First-principles data

According to r2SCAN+rVV10, the lanthanum vanadium rhenium oxide LaV₂ReO₁₀ (I4/m, tetragonal) has a formation energy from the elements of -2.55 eV atom⁻¹.

According to r2SCAN meta-GGA, Mg2Ti3N2 (R-3m) has a magnetic moment of 0.00 μ_B/atom.

At the r2SCAN meta-GGA level, BaNbO₆RbZr (P4/nmm, tetragonal) shows a shear modulus of 102 GPa and a modulus of elasticity in tension of 252 GPa.

At the r2SCAN+rVV10 level, Ba₃O₁₄ (Amm2, orthorhombic) shows a density ρ of 4.18 g/cc, an energy relative to competing phases of 40 meV/atom, a cohesion energy of 3.88 eV atom⁻¹ and an electronic DOS g(EF) of 0.14 per eV per atom.

At the r2SCAN meta-GGA level, YCo3GeB (P6/mmm) shows a density ρ of 7.77 g/cc, an energy relative to competing phases of 27 meV/atom, a cohesion energy of 5.14 eV atom⁻¹ and an electronic DOS g(EF) of 0.31 per eV per atom.

At the HSE06 hybrid DFT level, AsLiO₃ (R3c, rhombohedral) shows a magnetic moment of 0.00 μ_B/atom.

According to HSE06 with spin-orbit coupling where it matters, over all directions, calcite-type BInO₃ (carriers: electrons) has an electron effective mass m* of 0.46 m_e.

According to r2SCAN meta-GGA, the indium aluminum oxide InAlO₃ (Pnma, orthorhombic) has a formation energy from the elements of -2.56 eV atom⁻¹.

At the r2SCAN meta-GGA level, the (100) surface of magnesium cadmium arsenide MgCdAs₄ (F222, orthorhombic) (remark: perhaps lowered by a distortion) shows a surface energy γ of 0.63 J/m^2.

At the r2SCAN meta-GGA level, the Mg-Co-Ga compound MgCoGa₂ (Pnma, orthorhombic) shows a shear modulus of 56 GPa and a modulus of elasticity in tension of 142 GPa.

At the r2SCAN meta-GGA level, the cobalt nickel gallium antimonide CoNi₁₂Ga₂Sb (P4/mmm, tetragonal) (remark: the magnetic order is undecided) shows a largest site-resolved magnetic moment of 2.12 μ_B, a saturation magnetisation μ_0M_s of 0.00 T, an absolute spin polarisation at the Fermi level of 0.00 % and a min(E_non-FM) − EFM of -1 meV per magnetic atom.

At the r2SCAN meta-GGA level, the zirconium tin tantalum oxide Zr₄SnTa₂O₁₄ (C2/c, monoclinic) shows a magnetic moment of 0.00 μ_B/atom.

At the the study of doping limits (r2SCAN, against HSE06's band edges) level, the bismuth ruthenium sulfide BiRuS (P2₁/c, monoclinic) shows a p-type dopability limit above the valence band edge of -0.45 eV and an n-type Fermi-level pinning position below the conduction band edge of -0.83 eV.

At the r2SCAN meta-GGA level, the (01-15) surface of La2Ni2S (R-3m) shows a surface energy γ of 0.85 J/m^2.

According to r2SCAN meta-GGA, AlLiO₄Si (Pnma, orthorhombic) has a shear modulus of 105 GPa and a modulus of elasticity in tension of 255 GPa.

At the DFT (PBEsol) level, the tantalum niobium vanadium phosphide Ta₆NbVP₈ (Pmm2, orthorhombic) shows a magnetic moment of 0.00 μ_B/atom.

At the RPBE level, ScHf6TaGe16 (P1) shows an adsorption energy of atomic hydrogen at the GGA-RPBE level of -0.12 eV.

According to r2SCAN meta-GGA, wollastonite (CaO₃Si) (P1̄, triclinic) has an average surface energy γ_avg of the Wulff particle of 1.12 J/m^2, a proportion of the equilibrium particle surface occupied by the dominant facet type of 38 %, a degree of flatness of the equilibrium particle shape of 1.54, a particle elongation (Gibbs–Wulff construction) of 1.04, a sphericity (Wulff construction) of 0.87 and a formation energy ΔEf for a 5 nm crystallite of -3.150 eV atom⁻¹.

According to r2SCAN+rVV10, CdO₆PbTe (P3̄1c, trigonal) has a density ρ of 7.59 g/cc and a cohesion energy of 3.84 eV atom⁻¹.

According to r2SCAN+rVV10, the (110) surface of α-PbO2 (Pbcn) (another cut) has a surface energy γ of 1.20 J/m^2.

According to rev-vdW-DF2, the barium lead arsenide BaPb₂As₂ (R3̄m, rhombohedral) has a density ρ of 7.26 g/cc and an energy relative to competing phases of -68 meV/atom.

According to r2SCAN+rVV10, the lanthanum oxide LaO (Cmcm, orthorhombic) has a formation energy from the elements of -3.08 eV atom⁻¹.

At the r2SCAN meta-GGA level, the Fe-Pt-Al compound Fe₂Pt₃Al (P2/m, monoclinic) shows a magnetic moment of 0.00 μ_B/atom.

At the PET-MAD corrected by r2SCAN, by classical dynamics level, the copper selenide Cu₂₇Se₁₆ (P2, monoclinic) shows an activation energy for Cu diffusion in the perfect crystal from MD with a DFT-corrected potential of 0.21 eV and a log Cu tracer diffusivity (or upper bound) in the defect-free crystal at 600 K of -5.11 log₁₀ of cm²/s.

According to r2SCAN+rVV10, the lithium nitride LiN₄ (I4₁/amd, tetragonal) has a volume of 11.8 Å^3/atom.

At the r2SCAN meta-GGA level, the (001) surface of cesium strontium calcium iodide Cs₂SrCaI₆ (P2₁/c, monoclinic) shows a surface energy γ of 0.17 J/m^2.

At the derived from HSE06, and from the study of doping limits (r2SCAN+rVV10, against HSE06's band edges) level, RbTaW6S14 (P-6) shows an energy difference between the n-type and p-type doping limits of 0.00 eV.

At the HSE06 hybrid DFT level, the barium thorium arsenide BaThAs₂ (R3̄m, rhombohedral) shows a calculated smallest direct gap of 0.95 eV and a density ρ of 6.79 g/cc.

At the r2SCAN meta-GGA level, Na8Mg9Al6SiP16 (P1) shows a shear modulus of 29 GPa and a modulus of elasticity in tension of 72 GPa.

At the r2SCAN meta-GGA level, Zn3BeSe4 (P-43m) shows a formation energy from the elements of -0.86 eV atom⁻¹.

At the r2SCAN+rVV10 level, the cesium magnesium sulfide Cs₂MgS₃ (P1̄, triclinic) shows an average surface energy γ_avg of the Wulff particle of 0.34 J/m^2, a proportion of the equilibrium particle surface occupied by the dominant facet type of 22 %, a degree of flatness of the equilibrium particle shape of 1.12, a particle elongation (Gibbs–Wulff construction) of 1.22, a sphericity (Wulff construction) of 0.92 and a formation energy ΔEf for a 5 nm crystallite of -1.226 eV atom⁻¹.

At the HSE06 hybrid DFT level, Al₃CuP₂Se₂ (Pmc2₁, orthorhombic) shows a calculated energy gap of 2.09 eV.